Simulation summary

According to PBE0-D3(BJ), gaseous [CoBr2]2 (remark: a ground state's spin is unsure) has an energy of the septet relative to the singlet of 3.6 kJ/mol. At the ωB97M-V//PBE0-D3(BJ) level, gaseous [CoI2]2 (remark: spin-contaminated; a ground state's spin is unsure) shows an energy of the septet relative to the singlet of 2.7 kJ/mol.